Computed values

* a-B$_{0.42}$N$_{0.37}$H$_{0.21}$ (density 2.910 g/cm³): r2SCAN+rVV10 (remark: a learned potential made the glass) Young's modulus 488 GPa, ⟨CN⟩ 3.82, mean bond distance 1.538 angstrom, formation energy per atom -0.613 eV per atom, P 23 GPa
* a-Sb$_{14}$Se$_{86}$: r2SCAN+rVV10 (remark: a learned potential made the glass) density (d) 4.582 g/cm³, Young's modulus 14.4 GPa, mean bond distance 2.474 angstrom, formation energy per atom 0.00812 eV per atom
* amorphous Zr77Al23 oxynitride with 28% N: r2SCAN with HSE06's shift (remark: a learned potential made the glass) computed Tauc band gap 3.51 eV, optical constant n at 633 nm 2.314
* amorphous Y51Zr49 oxide: DFT-r2SCAN (remark: a learned potential made the glass) low-frequency dielectric constant 21.5